DFT (PBEsol) predicts that Au2 In1 La3 Mg3 [No. 189] has a lowest optical phonon at the zone centre (negative if imaginary) of 67.81 cm⁻¹.